DFT results

Crystal, Space group, Functional, Remark, Result
B3 V2, Cmcm, RPBE//rev-vdW-DF2, not checked against measurements, "ΔHf(298 K), harmonic approximation -0.791 eV per atom"
Nb2B3, Cmcm, rev-vdW-DF2, not checked against measurements, "ΔHf(298 K), harmonic approximation -0.792 eV per atom"
CdI2-type CoBr2, -, optB88-vdW//rev-vdW-DF2, not checked against measurements; open d shells are described poorly without a U, harmonic formation enthalpy at 298 K relative to solid Co and gaseous Br2 at 1 bar -0.577 eV per atom
ε-Ni3N, -, r2SCAN+rVV10//rev-vdW-DF2, not checked against measurements, harmonic formation enthalpy at 298 K relative to solid Ni and gaseous N2 at 1 bar -0.002 eV per atom
F4 Pd1, Fdd2, RPBE//rev-vdW-DF2, not checked against measurements; counts from a falsely ferromagnetic state of an element, harmonic formation enthalpy at 298 K relative to solid Pd and gaseous F2 at 1 bar -1.063 eV per atom
rock salt PdH, -, optB88-vdW//rev-vdW-DF2, not checked against measurements; counts from a falsely ferromagnetic state of an element; has imaginary modes, harmonic formation enthalpy at 298 K relative to solid Pd and gaseous H2 at 1 bar -0.054 eV per atom
Hf3 P2, Pnma, optB88-vdW//rev-vdW-DF2, not checked against measurements, enthalpy of formation at 298 K from solid Hf and black phosphorus (harmonic approximation) -1.149 eV per atom
Co2B, I4/mcm, rev-vdW-DF2, not checked against measurements, "ΔHf(298 K), harmonic approximation -0.253 eV per atom"
Al21 Pt8, I41/a, optB88-vdW//rev-vdW-DF2, -, "ΔHf(298 K), harmonic approximation -0.779 eV per atom"
TaF5, C2/m, r2SCAN+rVV10//rev-vdW-DF2, not checked against measurements; has imaginary modes, harmonic formation enthalpy at 298 K relative to solid Ta and gaseous F2 at 1 bar -3.467 eV per atom
γ-VH2, -, RPBE//rev-vdW-DF2, not checked against measurements, harmonic formation enthalpy at 298 K relative to solid V and gaseous H2 at 1 bar -0.073 eV per atom
brookite (TiO2), -, optB88-vdW//rev-vdW-DF2, not checked against measurements, harmonic formation enthalpy at 298 K relative to solid Ti and gaseous O2 at 1 bar -3.296 eV per atom
CrB-type NbB, -, RPBE//rev-vdW-DF2, not checked against measurements, "ΔHf(298 K), harmonic approximation -0.805 eV per atom"
Mo3Al8, C2/m, RPBE//rev-vdW-DF2, -, "ΔHf(298 K), harmonic approximation -0.315 eV per atom"
Co3C, Pnma, optB88-vdW//rev-vdW-DF2, not checked against measurements, "ΔHf(298 K), harmonic approximation 0.115 eV per atom"
I3 Ir1, Fddd, optB88-vdW//rev-vdW-DF2, not checked against measurements, harmonic formation enthalpy at 298 K relative to solid Ir and gaseous I2 at 1 bar -0.467 eV per atom